formula & symmetry & functional & result \\
\hline
rhombohedral Tl3Er3PaS8 & #166 & r²SCAN+rVV10 & valence-band separation Ev1 − Ev2 within the VBM spin channel 1.23 eV \\
trigonal MnGaIO6 & #163 & r²SCAN & valence-band separation Ev1 − Ev2 within the VBM spin channel 0.00 eV \\
Cs3CrBr6 & P21/c & r²SCAN+U+rVV10 & valence-band separation Ev1 − Ev2 within the VBM spin channel 0.00 eV \\
O3-lithium chromium oxide & - & r²SCAN+U & valence-band separation Ev1 − Ev2 within the VBM spin channel 0.13 eV \\
trigonal LiVSeS & #164 & r²SCAN & valence-band separation Ev1 − Ev2 within the VBM spin channel 0.00 eV \\
tetragonal MnNbMoO6 & #102 & r²SCAN+U & valence-band separation Ev1 − Ev2 within the VBM spin channel 0.26 eV \\
monoclinic PbFe2I8 & #12 & r²SCAN+U+rVV10 & valence-band separation Ev1 − Ev2 within the VBM spin channel 0.00 eV \\
monoclinic WMo2O8 & #12 & r²SCAN+U+rVV10 & valence-band separation Ev1 − Ev2 within the VBM spin channel 0.35 eV \\
trigonal Gd2SiCl2 & #164 & r²SCAN+rVV10 & valence-band separation Ev1 − Ev2 within the VBM spin channel 0.00 eV \\
trigonal NiRuSbO6 & #163 & r²SCAN+U & valence-band separation Ev1 − Ev2 within the VBM spin channel 0.00 eV \\
monoclinic TlUTe2Cl & #11 & r²SCAN+rVV10 & valence-band separation Ev1 − Ev2 within the VBM spin channel 0.37 eV \\
Cs2Mn(SO4)2·6H2O & P21/c & r²SCAN+U & valence-band separation Ev1 − Ev2 within the VBM spin channel 0.00 eV; energy distance to the opposite-spin VBM 1.28 eV \\
Mg30AlVO32 & P4/mmm & r²SCAN+U & valence-band separation Ev1 − Ev2 within the VBM spin channel 1.50 eV \\
monoclinic K2AcNpTe4 & #10 & r²SCAN+rVV10 & valence-band separation Ev1 − Ev2 within the VBM spin channel 0.21 eV \\
ZnMnO3 & C2/m & r²SCAN+U & valence-band separation Ev1 − Ev2 within the VBM spin channel 0.21 eV \\
monoclinic US2Cl2 & #12 & r²SCAN+rVV10 & valence-band separation Ev1 − Ev2 within the VBM spin channel 0.00 eV \\
monoclinic Na2GdIO6 & #14 & r²SCAN & valence-band separation Ev1 − Ev2 within the VBM spin channel 0.01 eV \\
rhombohedral TlGdSe2 & #166 & r²SCAN+rVV10 & valence-band separation Ev1 − Ev2 within the VBM spin channel 0.96 eV \\
rhombohedral Eu2Re6S11 & #167 & r²SCAN & valence-band separation Ev1 − Ev2 within the VBM spin channel 0.00 eV; energy distance to the opposite-spin VBM 0.83 eV \\
MnZrTe3 & P21/m & r²SCAN+rVV10 & valence-band separation Ev1 − Ev2 within the VBM spin channel 0.02 eV \\
monoclinic Os2NBr8 & #12 & r²SCAN+rVV10 & valence-band separation Ev1 − Ev2 within the VBM spin channel 0.02 eV \\
monoclinic NaHgCdF6 & #7 & r²SCAN & valence-band separation Ev1 − Ev2 within the VBM spin channel 0.00 eV \\
monoclinic Na2ScNpTe4 & #10 & r²SCAN+rVV10 & valence-band separation Ev1 − Ev2 within the VBM spin channel 0.00 eV \\
Tl3Cr2O8 & R-3m & r²SCAN+rVV10 & valence-band separation Ev1 − Ev2 within the VBM spin channel 0.64 eV \\